Within r2SCAN+SOC, YH$_{2}$Br (P$\bar{3}$m1) is found to have a VB spin splitting of 0.00 meV, a valence-band spin-splitting coefficient α of 0.00 eV Å, a spin-splitting energy ΔE (CB) of 0.00 meV and a k-linear conduction-band spin-splitting coefficient of 0.00 eV Å.
Within r2SCAN, Tb$_{2}$GeNbN$_{5}$ (Cmc2$_{1}$) is found to have an electron effective mass of 0.45 m_e.
α-Pr was studied in r2SCAN, where its reflectivity (450 nm) equals 66 %, its reflectivity (550 nm) equals 65 %, its reflectivity (633 nm) equals 64 % and its reflectivity (650 nm) equals 64 %.
Within r2SCAN, CaMnB$_{4}$ (Cmmm) is found to have a principal component of the electric field gradient at the calcium site of 0.86 ×10²¹ V/m², a (V$_{xx}$ − V$_{yy}$)/V$_{zz}$ at the Ca site of 0.39, a Ca NQCC (absolute value) of 0.846 MHz, a highest zero-field quadrupole resonance frequency of the Ca nuclei of 0.179 MHz, a principal component of the electric field gradient at the manganese site of 4.09 ×10²¹ V/m² and a (V$_{xx}$ − V$_{yy}$)/V$_{zz}$ at the Mn site of 0.14.
Within r2SCAN, LaMgAuAl$_{2}$ (Imm2) is found to have an Al 3p orbital occupancy per atom of 2.5 and a centroid of the occupied Al 3p PDOS (E$_{F}$ = 0) of -2.40 eV.
Within r2SCAN, Sc$_{2}$Mg$_{3}$Ni$_{2}$ (Cmmm) is found to have an elastic tensor component C$_{44}$ of 37.2 GPa, an elastic tensor component C$_{55}$ of 49.6 GPa and an elastic tensor component C$_{66}$ of 56.5 GPa.
Ca$_{2}$AgGeSi$_{2}$ (Fmmm) was studied in r2SCAN, where its average interband ε₂ between 800 and 2500 nm equals 13.
Mn$_{2}$TiS$_{4}$ (C2/m) was studied in r2SCAN, where its rate of change of the band gap with pressure equals -29.9 meV/GPa, its calculated derivative of the band gap with respect to ln V equals 2.08 eV, its calculated dE_g^dir/d ln V equals 0.43 eV, its logarithmic derivative of the magnetic moment with respect to volume equals 0.30 and its inverse volume compressibility equals 69.5 GPa.
Within r2SCAN, HfNiPdGa (F-43m) is found to have a D(E$_{F}$) with spin-orbit interaction of 0.59 per eV per atom.
Within r2SCAN, BaMgSn$_{6}$ (P4/mmm) is found to have an average net Bader charge per Ba atom of 1.28 e, an average net Bader charge per Mg atom of 1.40 e and an average net Bader charge per Sn atom of -0.45 e.
Within r2SCAN, Sc$_{2}$CoCuC (P4/mmm) is found to have an optical absorption per unit volume of a small spherical particle in water between 400 and 700 nm of 17 μm²/μm³ and an optical absorption per unit volume of a small spherical particle in water between 700 and 1350 nm of 8.1 μm²/μm³.
Within r2SCAN+rVV10, Cr$_{4}$SnTe$_{8}$ (R$\bar{3}$m) (remark: metallic, and in good metals electrons carry most of the heat) is found to have a B/G ratio of 1.86, a longitudinal speed of sound of 3.09 km/s, a S-wave velocity V$_{S}$ of 1.73 km/s, an average sound speed v$_{avg}$ of 1.93 km/s, a Debye temperature θ$_{D}$ of 187 K and a minimum lattice thermal conductivity of 0.39 W m⁻¹ K⁻¹.